Computed values

crystal	space group	case	theory	remark	electron effective mass [electron masses]
InAl3N4	Pm	+4.5% biaxial strain in the (001) plane	PBE+D3	-	0.20
barium indium niobate	P4/mmm	+2% biaxial strain in the (001) plane	revPBE	-	0.45
GeSiN2O	Cm	+1% biaxial strain in the (001) plane	DFT-PBEsol	-	0.45
BN	P63/mmc	+1.2% biaxial strain in the (0001) plane	rVV10	-	0.56
In2GaAlO6	P-6m2	-	DFT (LDA)	-	0.24
NaLiS2	P3m1	+1.5% biaxial strain in the (0001) plane, other dimensions held	WC	-	0.54
Sn2GeSiO8	P2/m	+4.5% biaxial strain in the (001) plane, other dimensions held	revPBE+D3(BJ)	doubtful: the gap is so narrow that the bands may be inverted	0.21
Mg3HgO4	Cm	-	DFT-PBE	-	0.29